{"compound": "one Cl2 molecule on free-standing monolayer h-BN with a ten-atom hole (two fused rings) whose 8 rim atoms each carry one H", "system": "the relaxed defect's two sides differ, and one is called the upper", "method": "r2SCAN+rVV10", "remark": "r2SCAN+rVV10 missed its lab check on the few such cases measured; the molecule can also react with the sheet", "energy at the top of the permeation barrier, measured from the gas-phase level [eV]": 0.148, "adsorption energy (in its physisorption well on the upper side, negative if bound) [eV]": -0.293, "energy of the local minimum inside the opening referenced to the gas-phase species [eV]": 0.004, "barrier to pass through the sheet from its physisorption well on the upper side [eV]": 0.44, "activation energy Ea from the in-pore minimum to the highest point of the crossing path [eV]": 0.145}
{"compound": "oxygen vacancy in amorphous indium–zinc oxide (In:Zn atomic ratio 1:5)", "system": "EF − E_CBM = 0, Δμ = 0 with respect to ½O₂", "method": "HSE06 (relaxed in HSE06)", "remark": "a learned potential made the glass; not checked against measurements; some of its traps are shallow in r2SCAN, and may ionise in a larger cell", "root-mean-square deviation of the formation energy from its site average, charge 0 [eV]": 0.21}